Computed values

At the SevenNet-l3i5 (machine-learned potential) level, Ta$_2$O$_5$ [Pbam] shows a ΔE relative to I4/mmm of -56.75 meV atom⁻¹.
At the PBE+D2 level, Nb$_2$O$_5$ [P2/m] (remark: doubtful: it includes the strain energy of another functional's geometry) shows a ΔE relative to I4/mmm of -146.5 meV atom⁻¹.